| Crystal | Space group | Theory | Average nearest-neighbor distance around Mo (CN = 4) [Å] |
|---|---|---|---|
| MoW2N6 | C222, #21 | r²SCAN | 1.835 |